Calculated properties

compound  case  functional  remark  adsorption energy (negative if bound) [eV]
OsO4 on α-cristobalite SiO2(101) with 4.9 single silanols per nm²  adsorbed as the whole molecule, 0.61 per square nanometre  RPBE-D3//r²SCAN+rVV10  the same calculation in r2SCAN+rVV10 missed its lab check  -0.34